1. hydrogen diffusion along the Σ5 (210)[001] symmetric tilt grain boundary in fcc silver: r2SCAN (remark: this method missed its lab check) E_m(H_i) along [001] 0.15 eV, E_m(H_i) along [1-20] 0.17 eV